DFT results

| Crystal | System | Method | Remark | Lower bound on the base-10 logarithm of the uptake rate on Ru(0001) relative to HfO2 at 250 °C | Upper limit of the log10 uptake-rate ratio Ru(0001)/HfO2 at 250 °C |
|---|---|---|---|---|---|
| bare Ru(0001) vs. a-HfO2 (6.7 OH/nm²) | initial uptake of MoO2Cl2 after the inhibitor butylphosphonic acid (100 Pa; a layer with a one-molecule gap in each cell wherever it stays), precursor at 10 Pa | transition-state theory on optB88-vdW//r²SCAN+rVV10 (no better than guessing on published processes) | r2SCAN+rVV10 missed its lab check on sticking probabilities; first steps on ideal surfaces, not a film's selectivity; one patch of a glass that a learned potential made; the limits are for a further step that takes 1 s or no time; this approach missed its lab check on selectivity; uptake on HfO2 is rough | 0.1 | 2.9 |